an In0.125Ga0.875N/In0.25Ga0.75N heterostructure on a (0001) In0.3125Al0.6875N substrate was studied in HSE06 with spin–orbit coupling (remark: this method failed a lab check: barrier for holes), where its VBO (In0.125Ga0.875N relative to In0.25Ga0.75N) equals -0.108 eV.

Within HSE06 with spin–orbit coupling, an indium phosphide/ZnS0.25Te0.75 heterostructure on a (110) InP substrate is found to have a VBO (InP relative to ZnS0.25Te0.75) of -0.222 eV, a theoretical band gap Eg of InP of 1.384 eV and a theoretical band gap Eg of ZnS0.25Te0.75 of 1.804 eV.

Within HSE06 with spin–orbit coupling, an indium arsenide/cadmium selenide heterostructure on a (110) InAs substrate is found to have a VBO (InAs relative to CdSe) of 0.800 eV, a theoretical band gap Eg of InAs of 0.300 eV and a theoretical band gap Eg of CdSe of 1.382 eV.

Within a dielectric-dependent hybrid with spin–orbit coupling, a β-Al0.5Ga1.5O3/β-Al1.5Ga0.5O3 heterostructure on a (001) β-Al1.5Ga0.5O3 substrate (remark: this method failed a lab check: barrier for holes) is found to have a VBO (β-Al0.5Ga1.5O3 relative to β-Al1.5Ga0.5O3) of 0.252 eV.

a β-Al0.5Ga1.5O3/β-Al1.5In0.25Ga0.25O3 heterostructure on a (001) β-Al0.5Ga1.5O3 substrate was studied in a dielectric-dependent hybrid with spin–orbit coupling (remark: this method failed a lab check: barrier for holes), where its VBO (β-Al0.5Ga1.5O3 relative to β-Al1.5In0.25Ga0.25O3) equals 0.289 eV.

a Ba0.5Sr0.5ZrO3/lead zirconate heterostructure on a (001) Ba0.5Sr0.5ZrO3 substrate was studied in a dielectric-dependent hybrid with spin–orbit coupling, where its VBO (Ba0.5Sr0.5ZrO3 relative to PbZrO3) equals -1.051 eV, its theoretical band gap Eg of Ba0.5Sr0.5ZrO3 equals 5.496 eV and its theoretical band gap Eg of PbZrO3 equals 3.313 eV.

Within a dielectric-dependent hybrid with spin–orbit coupling, β-In0.25Ga1.75O3/β-Al1.5In0.5O3 on β-Ga2O3(001) (remark: this method failed a lab check: barrier for holes) is found to have a VBO (β-In0.25Ga1.75O3 relative to β-Al1.5In0.5O3) of 0.294 eV.

a Ba0.5Ca0.5Sn0.25Ti0.75O3/La0.5Y0.5ScO3 heterostructure on a (001) SrTiO3 substrate was studied in a dielectric-dependent hybrid with spin–orbit coupling, where its VBO (Ba0.5Ca0.5Sn0.25Ti0.75O3 relative to La0.5Y0.5ScO3) equals -0.097 eV, its theoretical band gap Eg of Ba0.5Ca0.5Sn0.25Ti0.75O3 equals 3.737 eV and its theoretical band gap Eg of La0.5Y0.5ScO3 equals 6.366 eV.

Within HSE06 with spin–orbit coupling, Al0.9375Ga0.0625P0.8125Sb0.1875/Hg0.125Zn0.875S0.875Te0.125 on GaAs(110) is found to have a VBO (Al0.9375Ga0.0625P0.8125Sb0.1875 relative to Hg0.125Zn0.875S0.875Te0.125) of 0.574 eV, a theoretical band gap Eg of Al0.9375Ga0.0625P0.8125Sb0.1875 of 1.648 eV and a theoretical band gap Eg of Hg0.125Zn0.875S0.875Te0.125 of 1.994 eV.

Within a dielectric-dependent hybrid with spin–orbit coupling, β-Al1.5Ga0.5O3/β-AlGaO3 on β-AlGaO3(010) (remark: this method failed a lab check: barrier for holes) is found to have a VBO (β-Al1.5Ga0.5O3 relative to β-AlGaO3) of -0.115 eV.

Within HSE06 with spin–orbit coupling, AlAs0.0625P0.6875Sb0.25/Ge on Si0.0625Ge0.9375(110) is found to have a VBO (AlAs0.0625P0.6875Sb0.25 relative to Ge) of -1.065 eV, a theoretical band gap Eg of AlAs0.0625P0.6875Sb0.25 of 1.525 eV and a theoretical band gap Eg of Ge of 0.698 eV.

Within a dielectric-dependent hybrid with spin–orbit coupling, β-Al0.75Ga1.25O3/β-Al0.75In0.25GaO3 on β-Ga2O3(001) (remark: this method failed a lab check: barrier for holes) is found to have a VBO (β-Al0.75Ga1.25O3 relative to β-Al0.75In0.25GaO3) of -0.010 eV.

Within a dielectric-dependent hybrid with spin–orbit coupling, LaScO3/PbHf0.75Sn0.25O3 on PbHf0.75Sn0.25O3(001) is found to have a VBO (LaScO3 relative to PbHf0.75Sn0.25O3) of -0.687 eV, a theoretical band gap Eg of LaScO3 of 6.106 eV and a theoretical band gap Eg of PbHf0.75Sn0.25O3 of 3.569 eV.

an In0.5Al0.125Ga0.375As0.8125P0.1875/Hg0.1875Zn0.4375Cd0.375S0.4375Se0.375Te0.1875 heterostructure on a (110) InP substrate was studied in HSE06 with spin–orbit coupling, where its VBO (In0.5Al0.125Ga0.375As0.8125P0.1875 relative to Hg0.1875Zn0.4375Cd0.375S0.4375Se0.375Te0.1875) equals 0.495 eV, its theoretical band gap Eg of In0.5Al0.125Ga0.375As0.8125P0.1875 equals 0.916 eV and its theoretical band gap Eg of Hg0.1875Zn0.4375Cd0.375S0.4375Se0.375Te0.1875 equals 1.367 eV.

Within a dielectric-dependent hybrid with spin–orbit coupling, a La0.5Y0.5Al0.25Sc0.75O3/bismuth scandate heterostructure on a (001) La0.5Y0.5Al0.25Sc0.75O3 substrate is found to have a VBO (La0.5Y0.5Al0.25Sc0.75O3 relative to BiScO3) of -0.997 eV, a theoretical band gap Eg of La0.5Y0.5Al0.25Sc0.75O3 of 6.431 eV and a theoretical band gap Eg of BiScO3 of 3.611 eV.

a β-In0.25Ga1.75O3/β-In0.5Ga1.5O3 heterostructure on a (010) β-In0.25Ga1.75O3 substrate was studied in a dielectric-dependent hybrid with spin–orbit coupling (remark: this method failed a lab check: barrier for holes), where its VBO (β-In0.25Ga1.75O3 relative to β-In0.5Ga1.5O3) equals -0.068 eV.

a CaZr0.75Ti0.25O3/lanthanum gallate heterostructure on a (001) GdScO3 substrate was studied in a dielectric-dependent hybrid with spin–orbit coupling, where its VBO (CaZr0.75Ti0.25O3 relative to LaGaO3) equals -0.236 eV, its theoretical band gap Eg of CaZr0.75Ti0.25O3 equals 4.996 eV and its theoretical band gap Eg of LaGaO3 equals 5.561 eV.

a strontium titanate/K0.5Na0.5Nb0.5Sb0.5O3 heterostructure on a (001) SrTiO3 substrate was studied in a dielectric-dependent hybrid with spin–orbit coupling, where its VBO (SrTiO3 relative to K0.5Na0.5Nb0.5Sb0.5O3) equals 0.763 eV, its theoretical band gap Eg of SrTiO3 equals 3.447 eV and its theoretical band gap Eg of K0.5Na0.5Nb0.5Sb0.5O3 equals 4.912 eV.

Within HSE06 with spin–orbit coupling, Ge/Zn0.375Cd0.625S0.625Se0.375 on GaAs(110) is found to have a VBO (Ge relative to Zn0.375Cd0.625S0.625Se0.375) of 1.642 eV, a theoretical band gap Eg of Ge of 0.711 eV and a theoretical band gap Eg of Zn0.375Cd0.625S0.625Se0.375 of 2.031 eV.

a Zn0.875Mg0.125S/GaAs0.1875P0.8125 heterostructure on a (110) Zn0.875Mg0.125S substrate was studied in HSE06 with spin–orbit coupling, where its VBO (Zn0.875Mg0.125S relative to GaAs0.1875P0.8125) equals -1.439 eV, its theoretical band gap Eg of Zn0.875Mg0.125S equals 3.468 eV and its theoretical band gap Eg of GaAs0.1875P0.8125 equals 1.916 eV.

Within HSE06 with spin–orbit coupling, a Zn0.5Mg0.5Se0.5Te0.5/indium phosphide heterostructure on a (110) InP substrate is found to have a VBO (Zn0.5Mg0.5Se0.5Te0.5 relative to InP) of -0.221 eV, a theoretical band gap Eg of Zn0.5Mg0.5Se0.5Te0.5 of 2.349 eV and a theoretical band gap Eg of InP of 1.384 eV.

a gallium nitride/In0.0625Al0.0625Ga0.875N heterostructure on a (0001) GaN substrate was studied in HSE06 with spin–orbit coupling (remark: this method failed a lab check: barrier for holes), where its VBO (GaN relative to In0.0625Al0.0625Ga0.875N) equals -0.053 eV.

Within HSE06 with spin–orbit coupling, a Zn0.625Cd0.375S/germanium heterostructure on a (110) Ge substrate is found to have a VBO (Zn0.625Cd0.375S relative to Ge) of -2.015 eV, a theoretical band gap Eg of Zn0.625Cd0.375S of 2.563 eV and a theoretical band gap Eg of Ge of 0.716 eV.

Within a dielectric-dependent hybrid with spin–orbit coupling, a K0.5Na0.5Ta0.25Nb0.75O3/sodium tantalate heterostructure on a (001) KNbO3 substrate is found to have a VBO (K0.5Na0.5Ta0.25Nb0.75O3 relative to NaTaO3) of 0.192 eV, a theoretical band gap Eg of K0.5Na0.5Ta0.25Nb0.75O3 of 3.078 eV and a theoretical band gap Eg of NaTaO3 of 4.049 eV.

Within a dielectric-dependent hybrid with spin–orbit coupling, a lead metastannate/K0.5Ag0.5TaO3 heterostructure on a (001) PbSnO3 substrate is found to have a VBO (PbSnO3 relative to K0.5Ag0.5TaO3) of 0.392 eV, a theoretical band gap Eg of PbSnO3 of 3.003 eV and a theoretical band gap Eg of K0.5Ag0.5TaO3 of 3.509 eV.

a germanium/Hg0.1875Zn0.1875Mg0.625S0.625Se0.375 heterostructure on a (110) GaAs substrate was studied in HSE06 with spin–orbit coupling, where its VBO (Ge relative to Hg0.1875Zn0.1875Mg0.625S0.625Se0.375) equals 2.102 eV, its theoretical band gap Eg of Ge equals 0.711 eV and its theoretical band gap Eg of Hg0.1875Zn0.1875Mg0.625S0.625Se0.375 equals 2.673 eV.

a Ba0.5Sr0.5ZrO3/strontium stannate heterostructure on a (001) Ba0.5Sr0.5ZrO3 substrate was studied in a dielectric-dependent hybrid with spin–orbit coupling, where its VBO (Ba0.5Sr0.5ZrO3 relative to SrSnO3) equals 0.134 eV, its theoretical band gap Eg of Ba0.5Sr0.5ZrO3 equals 5.496 eV and its theoretical band gap Eg of SrSnO3 equals 3.814 eV.

a K0.5Ag0.5Ta0.5Nb0.5O3/yttrium scandate heterostructure on a (001) SrTiO3 substrate was studied in a dielectric-dependent hybrid with spin–orbit coupling, where its VBO (K0.5Ag0.5Ta0.5Nb0.5O3 relative to YScO3) equals 0.501 eV, its theoretical band gap Eg of K0.5Ag0.5Ta0.5Nb0.5O3 equals 2.999 eV and its theoretical band gap Eg of YScO3 equals 6.835 eV.

an In0.375Al0.625P/Zn0.5625Mg0.4375S0.75Se0.25 heterostructure on a (110) GaAs0.3125P0.6875 substrate was studied in HSE06 with spin–orbit coupling, where its VBO (In0.375Al0.625P relative to Zn0.5625Mg0.4375S0.75Se0.25) equals 1.117 eV, its theoretical band gap Eg of In0.375Al0.625P equals 1.909 eV and its theoretical band gap Eg of Zn0.5625Mg0.4375S0.75Se0.25 equals 3.396 eV.

Within a dielectric-dependent hybrid with spin–orbit coupling, a strontium hafnate/KTa0.25Nb0.75O3 heterostructure on a (001) SrHfO3 substrate is found to have a VBO (SrHfO3 relative to KTa0.25Nb0.75O3) of -0.695 eV, a theoretical band gap Eg of SrHfO3 of 6.437 eV and a theoretical band gap Eg of KTa0.25Nb0.75O3 of 2.838 eV.

a LaAl0.5In0.5O3/Ba0.5Pb0.5Sn0.25Ti0.75O3 heterostructure on a (001) SrTiO3 substrate was studied in a dielectric-dependent hybrid with spin–orbit coupling, where its VBO (LaAl0.5In0.5O3 relative to Ba0.5Pb0.5Sn0.25Ti0.75O3) equals -0.987 eV, its theoretical band gap Eg of LaAl0.5In0.5O3 equals 6.431 eV and its theoretical band gap Eg of Ba0.5Pb0.5Sn0.25Ti0.75O3 equals 2.734 eV.

Within a dielectric-dependent hybrid with spin–orbit coupling, a K0.5Ag0.5NbO3/silver niobate heterostructure on a (001) SrTiO3 substrate is found to have a VBO (K0.5Ag0.5NbO3 relative to AgNbO3) of -0.394 eV, a theoretical band gap Eg of K0.5Ag0.5NbO3 of 2.588 eV and a theoretical band gap Eg of AgNbO3 of 2.178 eV.